{"formula": "isolated slab with 6 metal-atom layers built from bulk ferroelectric Pca21 Hf0.5Zr0.5O2 in the (100) orientation", "case": "polar axis c, Hf and Zr in alternate planes, 1×2 cell, bare, doped with 1 La for Hf and 1 F for O per 51 Å² cell, dopants in the middle layers", "xc": "LDA on r2SCAN+rVV10 geometries", "remark": "not checked against measurements", "ΔE_sol for host + hexagonal La2O3 + HF → La-doped host + monoclinic HfO2 + H2O [eV per La]": -0.517}